First-principles data

Formula & Space group & System & Functional & Result \\
\hline
TaPt2Ni & I4/mmm & - & BEEF-vdW & density of states within about 0.4 eV of the Fermi level 0.516 states/eV per atom \\
PtPdFe3 & I4mm & - & DFT-r2SCAN & density of states within about 0.4 eV of the Fermi level 0.634 states/eV per atom; spin polarisation near the Fermi level -57.64 %; largest spin moment on one atom 3.051 μB \\
orthorhombic Ni$_5$Ti & #65 & - & DFT-r2SCAN & density of states within about 0.4 eV of the Fermi level 1.053 states/eV per atom \\
tetragonal Mo$_8$NbTa & #83 & 1 + 1 superlattice & SG4 & density of states within about 0.4 eV of the Fermi level 0.526 states/eV per atom \\
cubic IrRuGaTi & #216 & 1 + 1 superlattice & DFT-PBEsol & density of states within about 0.4 eV of the Fermi level 0.262 states/eV per atom; shear modulus (Hill average) 126.8 GPa; Young's modulus (Hill average) 325.5 GPa; highest zone-centre vibration of the computed cell 247.7 cm⁻¹; Poisson's ratio (Hill average) 0.283; longitudinal speed of sound in a polycrystal 5.830 km/s \\
hexagonal Ir$_2$Nb$_2$SiGe & #187 & - & WC & density of states within about 0.4 eV of the Fermi level 0.357 states/eV per atom \\
orthorhombic FeCu$_3$Se$_2$S$_2$ & #35 & 1 + 1 superlattice & DFT-r2SCAN & density of states within about 0.4 eV of the Fermi level 0.458 states/eV per atom; spin polarisation near the Fermi level 69.53 %; shear modulus (Hill average) 20.61 GPa; Young's modulus (Hill average) 52.64 GPa; highest zone-centre vibration of the computed cell 347.6 cm⁻¹; largest spin moment on one atom 3.031 μB \\
orthorhombic Ni$_2$Nb & #71 & - & WC & density of states within about 0.4 eV of the Fermi level 0.756 states/eV per atom \\